The (100) face of orthorhombic CuNi2Sn in Ama2, No. 40 (4.2 Å film) was studied in DFT (PBE) (remark: doubtful: it includes the strain energy of another functional's geometry), where its surface energy equals 0.9 J/m2.

Within PET-OMAD-S (machine-learned potential), the (110) face of orthorhombic Ag2Sr in Imma, No. 74 (8.2 Å film) is found to have a surface energy of 0.8 J/m2.

Within DFT (PBEsol), the (10-10) face of hexagonal CSi in P6_3/mmc, No. 194 (7.5 Å film) (remark: doubtful: it includes the strain energy of another functional's geometry) is found to have a surface energy of 3.2 J/m2. In the lab, CSi (hexagonal, P63mc) shows a mean surface energy of 3 J/m².

The (100) face of lautite (AsCuS) in Pnma, No. 62 (5.7 Å film) was studied in DFT (PBEsol) (remark: doubtful: it includes the strain energy of another functional's geometry), where its surface energy equals 0.5 J/m2.

Within PET-OMat-S (machine-learned potential), the (010) face of monoclinic AsFeS in P2_1/c, No. 14 (8.4 Å film) is found to have a surface energy of 1.0 J/m2.

The (010) surface of Ge2N2O in Cmc21 (11.7 Å film) was studied in DFT (PBE), where its surface energy equals 1.4 J/m2.

Within PET-OMAD-S (machine-learned potential), the (11-20) surface of NbP in P-6m2 (8.2 Å film) is found to have a surface energy of 2.4 J/m2.

The (010) face of monoclinic C6Ti2VZr3 in C2/m, No. 12 (14.3 Å film) was studied in PET-OMAD-S (machine-learned potential), where its surface energy equals 3.3 J/m2.

Within DFT (PBE), the (010) face of orthorhombic Si2TaY in Pmc2_1, No. 26 (5.3 Å film) (remark: doubtful: it includes the strain energy of another functional's geometry) is found to have a surface energy of 1.5 J/m2.

The (111) face of cubic Pt3V in Pm-3m, No. 221 (4.5 Å film) was studied in revPBE (remark: doubtful: it includes the strain energy of another functional's geometry), where its surface energy equals 1.3 J/m2.

The (110) surface of antifluorite Na2Se in Fm-3m (19.4 Å film) was studied in rSCAN (remark: doubtful: it includes the strain energy of another functional's geometry), where its surface energy equals 0.4 J/m2.

Within revPBE, the (010) face of orthorhombic GeTlY in Cmcm, No. 63 (20.7 Å film) (remark: doubtful: it includes the strain energy of another functional's geometry) is found to have a surface energy of 0.8 J/m2.

Within PET-OMat-S (machine-learned potential), the (110) surface of TiCo2Hg in Fm-3m (4.3 Å film) is found to have a surface energy of 1.3 J/m2.

Within DFT (PBEsol), the (11-20) face of hexagonal In2PSbSr in P6_3mc, No. 186 (6.6 Å film) (remark: doubtful: it includes the strain energy of another functional's geometry) is found to have a surface energy of 0.7 J/m2.

The (001) face of B1 MgS (7.8 Å film) was studied in PET-OMat-S (machine-learned potential), where its surface energy equals 0.4 J/m2.

The (010) face of orthorhombic GeO4Si in Cmmm, No. 65 (12.4 Å film) was studied in DFT (PBE), where its surface energy equals 0.9 J/m2.